DFT results

[r2SCAN+rVV10] Cs2NaCeI6 (space group Fm-3m): crystallographic density D_x = 4.25 g/cm³, energy relative to competing phases = 21 meV atom⁻¹, atomisation energy per atom = 3.25 eV atom⁻¹
[r²SCAN] KAg2TaS4 (space group I-42m): crystallographic density D_x = 4.67 g/cm³, energy relative to competing phases = 30 meV atom⁻¹, atomisation energy per atom = 4.16 eV atom⁻¹
[r2SCAN+rVV10] lithium yttrium zinc arsenide (LiYZnAs2) (space group P3m1, no. 156): crystallographic density D_x = 5.18 g/cm³, energy relative to competing phases = 33 meV atom⁻¹, atomisation energy per atom = 3.82 eV atom⁻¹
[r2SCAN+rVV10] lutetium chromium selenide (LuCrSe3) (space group Fddd, no. 70): crystallographic density D_x = 6.55 g/cm³, energy relative to competing phases = 26 meV atom⁻¹, atomisation energy per atom = 4.73 eV atom⁻¹
[r²SCAN] cerium magnesium arsenide (CeMg5As4) (space group P-3m1, no. 164): crystallographic density D_x = 4.16 g/cm³, energy relative to competing phases = 30 meV atom⁻¹, atomisation energy per atom = 3.32 eV atom⁻¹, DOS at the Fermi level = 0.27 per eV per atom
[r²SCAN] H1 S2 Sm1 (space group P21/m, no. 11): crystallographic density D_x = 4.40 g/cm³, energy relative to competing phases = -5 meV atom⁻¹
[r²SCAN] intermetallic Mn3In (space group P63/mmc, no. 194): crystallographic density D_x = 6.91 g/cm³, energy relative to competing phases = -11 meV atom⁻¹, atomisation energy per atom = 3.05 eV atom⁻¹, DOS at the Fermi level = 0.63 per eV per atom
[GGA-PBE] BaAlSiH (space group P3m1): crystallographic density D_x = 3.79 g/cm³, energy relative to competing phases = -67 meV atom⁻¹, atomisation energy per atom = 3.49 eV atom⁻¹
[GGA-PBEsol] intermetallic Ag2AuIn6 (space group I4/mmm, no. 139): crystallographic density D_x = 8.66 g/cm³, DOS at the Fermi level = 0.35 per eV per atom
[GGA-PBE] EuPdTl2 (space group Cmcm): crystallographic density D_x = 10.75 g/cm³, energy relative to competing phases = 13 meV atom⁻¹, atomisation energy per atom = 2.85 eV atom⁻¹, DOS at the Fermi level = 0.70 per eV per atom
[r²SCAN] Cs2 O8 P2 Zr1 (space group P-3m1, no. 164): crystallographic density D_x = 3.73 g/cm³, energy relative to competing phases = -38 meV atom⁻¹, atomisation energy per atom = 5.63 eV atom⁻¹
[r2SCAN+rVV10] lithium copper chromium selenide (LiCuCr2Se4) (space group R3m, no. 160): crystallographic density D_x = 5.49 g/cm³, energy relative to competing phases = 31 meV atom⁻¹, atomisation energy per atom = 3.85 eV atom⁻¹